{"compound": "Ir2PdGa3", "space_group": "P4/mmm", "system": "(101) surface, 14.0 Å film", "method": "r²SCAN+SOC", "density of states N(E) averaged over approximately EF ± 0.2 eV [states/eV per atom]": 0.326}
{"compound": "D0c Pt3Al", "method": "GAM", "density of states N(E) averaged over approximately EF ± 0.4 eV [states/eV per atom]": 0.613}
{"compound": "Ir3Pt(110) surface", "space_group": "P4/mmm, no. 123", "system": "5.8 Å film", "method": "hybrid DFT (HSE06)", "density of states N(E) averaged over approximately EF ± 0.2 eV [states/eV per atom]": 0.876}
{"compound": "Ta6AlGe", "space_group": "Pm-3, no. 200", "system": "neutral Al-on-Ge antisite, 32-atom cell", "method": "DFT-PBEsol", "density of states N(E) averaged over approximately EF ± 0.4 eV [states/eV per atom]": 1.089}
{"compound": "Sr5Se4Te", "space_group": "I4/m", "system": "(001) surface, 12.6 Å film", "method": "HSEsol", "theoretical bandgap energy [eV]": 2.93}
{"compound": "Ti2VO4", "space_group": "Fdd2", "system": "(100) surface, 4.7 Å film", "method": "DFT-PBEsol", "WF [eV]": 3.40}
{"compound": "TiAg4", "space_group": "I4/m", "method": "SevenNet-l3i5 (machine-learned potential)", "Hill-averaged shear modulus GH [GPa]": 31.15, "aggregate Young's modulus Y (VRH) [GPa]": 85.16, "elastic constant C11 [GPa]": 140.5, "elastic constant C12 [GPa]": 86.37, "elastic constant C13 [GPa]": 94.20, "elastic constant C33 [GPa]": 130.5}
{"compound": "SrMg5In2", "space_group": "Immm, no. 71", "method": "TM", "remark": "doubtful: it includes the strain energy of another functional's geometry", "E_f [eV atom⁻¹]": -0.14}
{"compound": "delta-AuSn", "space_group": "P63/mmc, no. 194", "system": "Na-on-Sn substitution, 1 in 16", "method": "r²SCAN+SOC", "density of states N(E) averaged over approximately EF ± 0.4 eV [states/eV per atom]": 0.320}
{"compound": "Mo4S5SeTe2", "space_group": "Pm", "system": "neutral S vacancy (site 3 of 5), 24-atom cell, from the pure elements", "method": "MACE-MPA-0+D3(BJ) (machine-learned potential)", "formation enthalpy [eV]": 3.37}
{"compound": "Ba3Sr2Ca", "space_group": "Cmmm, no. 65", "method": "rMS-RPBEl", "theoretical bandgap energy [eV]": 0.00}
{"compound": "Pb4CdTe5", "system": "(100)-cut slab, about 8 Å thick ({322} on the underlying cubic axes), with S for the outermost Te", "method": "HISS", "theoretical lowest direct bandgap [eV]": 1.128}
{"compound": "SrGe2As2", "space_group": "R-3m, no. 166", "method": "MGGAC", "theoretical bandgap energy [eV]": 0.24}
{"compound": "Ni5Al3", "space_group": "Pbam", "method": "hybrid DFT (HSE06)", "remark": "doubtful: it includes the strain energy of another functional's geometry", "E_f [eV atom⁻¹]": -0.59}
{"compound": "CsHg2GaSe4", "space_group": "I222", "system": "(001) surface, 13.7 Å film", "method": "DFT (r2SCAN)", "valence band maximum below the vacuum level [eV]": 5.75}
{"compound": "Sr2Sc2Ag2TeSe5", "space_group": "Cm, no. 8", "method": "DFT-PBEsol", "harmonic average of the effective mass of holes over crystal directions [m0]": 0.331, "median photon energy of the optical transitions [eV]": 3.715, "SrScAgTe3–SrScAgSe3 mixing energy (Cmcm endmembers as reference) [meV atom⁻¹]": 1.131}
{"compound": "ZrAg4", "system": "(001)-cut slab, about 14 Å thick ({110} on the underlying cubic axes), with Cu for the outermost Ag", "method": "DFT-PBEsol", "WF [eV]": 3.85}
{"compound": "HfZr2S6", "space_group": "R-3, no. 148", "system": "nanosheet, 2 layers", "method": "N12-SX", "conduction band minimum below the vacuum level [eV]": 4.92}
{"compound": "CdCo2F6", "space_group": "P-31m", "system": "(10-10) surface, 17.9 Å film", "method": "DFT-PBEsol", "remark": "doubtful: the cells may be in different spin or electronic states, so their differences needn't come from the stated change", "conduction band minimum below the vacuum level [eV]": 4.66}
{"compound": "MgPd3P(010) surface", "space_group": "P21/m, no. 11", "system": "5.9 Å film", "method": "DFT (r2SCAN)", "surface energy per unit area [J/m2]": 1.10}
{"compound": "Ti2NiZn5(100) surface", "space_group": "I4/mmm, no. 139", "system": "5.7 Å film", "method": "DFT-PBEsol", "density of states N(E) averaged over approximately EF ± 0.2 eV [states/eV per atom]": 0.849}
{"compound": "HfTaAg", "space_group": "P4/nmm, no. 129", "method": "PET-OMat-S (machine-learned potential)", "elastic constant C44 [GPa]": 70.60, "ν (Hill average)": 0.311, "longitudinal sound velocity vl (polycrystalline) [km/s]": 3.896, "vt (polycrystal) [km/s]": 2.040, "elastic-constant Debye temperature TD [K]": 254.0}
{"compound": "Ni2Zn2Ge(10-10) surface", "space_group": "P-3m1, no. 164", "system": "6.8 Å film", "method": "DFT-PBEsol", "WF [eV]": 4.51}
{"compound": "LaScO3 (lanthanum scandate)", "space_group": "P-6m2, no. 187", "system": "(11-20) surface, 11.9 Å film", "method": "DFT (LDA)", "remark": "doubtful: it includes the strain energy of another functional's geometry", "surface energy per unit area [J/m2]": 1.75}
{"compound": "Ni4AgAl5(110) surface", "space_group": "P4/mmm, no. 123", "system": "6.1 Å film", "method": "DFT (r2SCAN)", "mean nearest-neighbor separation [Å]": 2.466, "slab thickness between the outermost nuclei [Å]": 4.301, "shortest interatomic distance [Å]": 2.355}
{"compound": "TiTa2NbMo4(11-20) surface", "space_group": "R-3m, no. 166", "system": "11.3 Å film", "method": "DFT-PBEsol", "surface energy per unit area [J/m2]": 2.77}
{"compound": "Pt2CuIn", "space_group": "I4/mmm, no. 139", "method": "BLYP", "remark": "doubtful: it includes the strain energy of another functional's geometry", "E_f [eV atom⁻¹]": -0.26}
{"compound": "RbKS(110) surface", "space_group": "Pnma, no. 62", "system": "10.6 Å film", "method": "DFT-PBEsol", "valence band maximum below the vacuum level [eV]": 3.07}
{"compound": "Ag2SiSTe2", "space_group": "Cmc21", "method": "DFT-PBEsol", "atomic volume [A^3/atom]": 25.9}
{"compound": "Sc3RuPt2", "space_group": "P-3m1", "system": "(10-10) surface, 3.9 Å film", "method": "hybrid DFT (HSE06)", "theoretical bandgap energy [eV]": 0.00}
{"compound": "Sr4PbS5", "space_group": "I4/m, no. 87", "method": "PET-OMat-S (machine-learned potential)", "Hill-averaged shear modulus GH [GPa]": 31.13, "aggregate Young's modulus Y (VRH) [GPa]": 77.15, "elastic constant C11 [GPa]": 102.5, "elastic constant C12 [GPa]": 26.64, "elastic constant C13 [GPa]": 18.56, "elastic constant C33 [GPa]": 110.7}
{"compound": "La3ZnO", "space_group": "Imma, no. 74", "method": "r²SCAN+SOC", "density of states N(E) averaged over approximately EF ± 0.4 eV [states/eV per atom]": 0.680}